Simulation summary

- Ru(EtCp)(DMPD)–purge–N2H4–purge sequence for thermal ALD of Ru on a Ru(0001) substrate, doses: 10 Pa for 2 s then 100 Pa for 10 s, with 5 s purges, dmpd: 2,4-dimethylpentadienyl: a mean-field microkinetic model on RPBE//rev-vdW-DF2 (worse than guessing on published processes) (remark: this model missed its lab check; the model has no sink for the precursor's carbon, so any that stays limits growth; no growth of Ru; that may be false, as this functional puts deposition too far uphill) net Ru deposition per ALD cycle at 100 °C 0.00 atoms/nm², net Ru deposition per ALD cycle at 200 °C 0.00 atoms/nm², net Ru deposition per ALD cycle at 300 °C 0.00 atoms/nm², net Ru deposition per ALD cycle at 400 °C 0.00 atoms/nm²